First-principles data

Crystal	Case	Theory	Remark	⁷¹Ga NMR quadrupolar coupling parameter C_Q [MHz]	ηQ
amorphous Ga-Zn oxide (Ga:Zn = 5:1)	Ga atom (bonded to 4 O; 3.71 Å from the defect) at interstitial H (charge +1; as a hydroxyl; nearest metals Ga at 2.4 Å, Ga at 2.4 Å, Ga at 2.8 Å, Zn at 2.9 Å and Ga at 3.0 Å)	DFT (r2SCAN)	such values missed their lab check; a learned potential made the glass	10.1	0.42